Simulation summary

formula & symmetry & system & method & remark & substitutional energy [eV] \\
\hline
Sn2GeSi & Pm & Al substituting for Sn (site 4 of 6), 1 in 12 & HSE06 & doubtful: it includes the strain energy of another functional's geometry & 0.18 \\
monoclinic Pb$_{7}$S$_{5}$Se$_{2}$ & C2/m & Sn dopant on a Pb site (Sn$_{Pb}$) (site 4 of 4), on 1 of 21 sublattice sites & r2SCAN & - & 0.60 \\